Simulation summary

| Crystal | Symmetry | Case | Theory | Remark | Result |
|---|---|---|---|---|---|
| an extra Ru atom in amorphous TiO2 | - | charge +2, mean over cells' lowest sites | r2SCAN | this method missed its lab check; a learned potential made the glass | nearest-neighbor distance of Ru 2.00 Å |
| one Ru interstitial in porous carbon-doped oxide (SiCOH) with a methyl-to-Si ratio of 2/3 | - | q = +1, ensemble mean over amorphous models, lowest-energy site in each | r2SCAN | this method missed its lab check; the glass is a bond-switching model | nearest-neighbor distance of Ru 2.15 Å |
| extra Ru atom in H-free amorphous silicon oxycarbide with 9% C | - | q = +1, ensemble mean over amorphous models, lowest-energy site in each | r2SCAN | this method missed its lab check; the glass is a bond-switching model | nearest-neighbor distance of Ru 2.13 Å |
| Ru atom inserted into amorphous Zn$_2$SiO$_4$ | - | q = +2, ensemble mean over amorphous models, lowest-energy site in each | r2SCAN | this method missed its lab check; a learned potential made the glass | nearest-neighbor distance of Ru 1.99 Å |
| Mo | Im$\bar{3}$m | Ru_Mo at the 1/2⟨111⟩ screw dislocation, b = 1/2⟨111⟩, ξ ∥ ⟨111⟩, defect repeated periodically every 8.1 Å along the line | PBEsol | - | Ru nearest-neighbour distance in bulk 2.72 Å; Löwdin atomic charge on Ru (bulk) 0.14 e |
| an extra Ru atom in amorphous La2Si2O7 | - | charge -1, mean over cells' lowest sites | r2SCAN | this method missed its lab check; a learned potential made the glass | nearest-neighbor distance of Ru 2.08 Å |
| Ru atom inserted into amorphous Ta$_3$N$_5$ | - | q = +1, ensemble mean over amorphous models, lowest-energy site in each | r2SCAN | this method missed its lab check; a learned potential made the glass; charge or spin leaves the guest in some cells | nearest-neighbor distance of Ru 2.04 Å |
| Ru atom inserted into amorphous HfAl$_2$O$_5$ | - | q = 0, ensemble mean over amorphous models, lowest-energy site in each | r2SCAN | this method missed its lab check; a learned potential made the glass | nearest-neighbor distance of Ru 2.01 Å |
| Ru atom inserted into amorphous HfSiO$_4$ | - | q = -1, ensemble mean over amorphous models, lowest-energy site in each | r2SCAN | this method missed its lab check; a learned potential made the glass | nearest-neighbor distance of Ru 2.05 Å |
| Ru atom inserted into amorphous Ta$_2$O$_5$ | - | q = +3, ensemble mean over amorphous models, lowest-energy site in each | r2SCAN | this method missed its lab check; a learned potential made the glass | nearest-neighbor distance of Ru 1.96 Å |